First-principles data

r²SCAN, of the electrons alone, at long wavelengths run on trigonal lithium metaniobate finished: birefringence δ = 0.060, refr. index = 2.213; vs lab value: size of the birefringence = 0.09 (single crystal, at 589 nm), refractive index = 2.29 (single crystal, at 633 nm, listed as n0)
PBE0, of the electrons alone, at long wavelengths run on CaSc2O4 (Cmcm) finished: birefringence δ = 0.056, refr. index = 1.974
r²SCAN0, of the electrons alone, at long wavelengths run on thortveitite-type scandium digermanate finished: birefringence δ = 0.037, refr. index = 1.796; vs lab value: refractive index = 1.847
HSE06, of the electrons alone, at long wavelengths run on ε-silver vanadium oxide finished: birefringence δ = 0.195, refr. index = 2.250
r²SCAN, of the electrons alone, at long wavelengths run on AlGeO3 (P-31m, trigonal) finished: birefringence δ = 0.093, refr. index = 1.821
r²SCAN, of the electrons alone, at long wavelengths run on chalcopyrite zinc silicon diarsenide finished: birefringence δ = 0.029, refr. index = 3.304; vs lab value: refractive index = 3.19 (chalcopyrite, at 10600 nm)
r²SCAN, of the electrons alone, at long wavelengths run on Hf3SnO8 (P2, monoclinic) finished: birefringence δ = 0.069, refr. index = 2.077
r²SCAN, of the electrons alone, at long wavelengths run on Zr3SnO8 (P-43m, cubic) finished: birefringence δ = 0.000, refr. index = 2.237